Calculated properties

formula, symmetry, system, functional, remark, result, observed
RhNi2Cu2Al5, #99, "+1% (001) biaxial strain, out-of-plane dimension fixed", HSE12s, -, DOS within ~0.2 eV of EF 0.262 states/eV per atom, -
Pd2Ni, #62, FM spin arrangement, DFT-PBEsol, -, mean atomic volume 13.3 Å³ per atom, -
YCo2Sb2, #139, -, DFT-r2SCAN, -, E_f -0.38 eV per atom, -
Ag2CuSn2, #12, -, DFT-PBEsol, -, DOS within ~0.2 eV of EF 0.342 states/eV per atom, -
Zr4Pt2NiPd, #6, under biaxial strain of +0.8% in the (001) plane, DFT-r2SCAN, -, mean atomic volume 18.6 Å³ per atom, -
PtCo3B2, #42, -, PET-OMat-S (machine-learned potential), -, bulk modulus B0 251 GPa, -
SrTiIrAl, #216, -, vdW-DF-cx, -, ν (Hill average) 0.454, -
In2BSbAs2, #44, -, DFT-r2SCAN, -, mean atomic volume 25.0 Å³ per atom, -
NiAs-type NbS, P63/mmc, -, DFT-HSE06, -, DOS within ~0.2 eV of EF 0.511 states/eV per atom; average vF 7.251 10⁵ m/s, -
Ti2W2SSe7, #156, -, rev-vdW-DF2, -, DOS within ~0.4 eV of EF 0.307 states/eV per atom, -
AlGaTeSSe, #7, [100]–[010] shear strain: +3.38%, DFT-PBEsol, -, calculated electronic band gap 1.70 eV, -
HfMnRhCo, #216, -, DFT-r2SCAN, -, Debye temperature from elastic wave velocities 338.8 K, -
Mg2AuAlTe4, I-42m, -, DFT-r2SCAN, -, min. optical phonon freq. at Γ (imag. as negative) 27.65 cm⁻¹, -
Zn4SSe2Te, #25, pressure: 2 GPa, DFT-HSE06, -, calculated minimum vertical band gap 1.869 eV, -
Sn2TiPbO6, P4mm, -, DFT-HSE06, -, calculated minimum vertical band gap 2.942 eV, -
A15 V3Au, -, "+1.5% (111) biaxial strain, out-of-plane dimension fixed", DFT-HSE06, -, calculated electronic band gap 0.00 eV, "unstrained V3Au (A15, Pm-3n): band gap 0 eV (a metal, no gap)"
ScGe2BiTe5, #156, under biaxial strain of -1% in the (0001) plane, TASK, -, calculated electronic band gap 0.74 eV, -
SrZnTi2N4, P4mm, -, DFT-HSE06, -, calculated electronic band gap 1.06 eV, -
Cs2KBiBr6, #225, -, DFT-r2SCAN, -, mean atomic volume 42.1 Å³ per atom, -
Cs2ZnSi, #63, under biaxial strain of -2% in the (001) plane, DFT-HSE06, -, calculated electronic band gap 1.04 eV, -
Pt2Al3, #164, under uniaxial strain of -2.4% in the [0001] direction, DFT-PBEsol, -, "DOS within ~0.2 eV of EF 0.182 states/eV per atom; uniaxial stress (+ tensile, − compressive) -7.058 GPa", -
Sc8Ru6CoRh, #65, under uniaxial strain of +3% in the [010] direction, DFT-PBEsol, -, "DOS within ~0.4 eV of EF 0.795 states/eV per atom; strain energy 9.108 meV atom⁻¹; uniaxial stress (+ tensile, − compressive) 5.818 GPa", -
Hf3CdC2, #194, under biaxial strain of +2.4% in the (11-20) plane, SCAN+rVV10, -, calculated electronic band gap 0.00 eV, -
UPt, #63, under biaxial strain of +3.6% in the (001) plane, DFT-PBEsol, doubtful: a label or description may not fit the structure that was computed, largest U–ligand distance in the first coordination shell 3.091 Å, -